Computed values

Task: estimate the DFT-LDA result for Mg3Ru2 (P4132).
Answer: density of states within about 0.4 eV of the Fermi energy 0.542 states/eV per atom